Simulation summary

Formula; Case; Theory; Remark; Binding energy Eb of the zirconium 3d5/2 level with respect to the vacuum level of the surface without adsorbates (calibrated to one measured line) [eV]
hydroxylated monoclinic ZrO2(-111), with 4.5 bridging OH per nm²; "surface Zr atom (bonded to 6 O, and to P of the adsorbate; 1.6 Å below the adsorbate-free surface's top heavy atom) beside intact adsorbed PH3, coverage 0.75 per nm²"; PBEsol ΔSCF on r²SCAN+rVV10 geometries; "its lab check passed, but had no case like this; its calibration, in a metal, may not carry over; less sure for a transition metal in a compound"; 185.53